## Sr2Sb2O7 in Imma, neutral Sb vacancy (site 1 of 2), 44-atom cell
GAM results
remark: doubtful
calculated width of the largest electronic gap close to EF: 1.159 eV
observed: undoped Sr2Sb2O7 (Imma): band gap = 3.86 eV

## AlZn15S10Te6 in P1
HSE06 results
calculated width of the largest electronic gap close to EF: 1.714 eV
calculated highest occupied to lowest unoccupied eigenvalue gap: 0.000 eV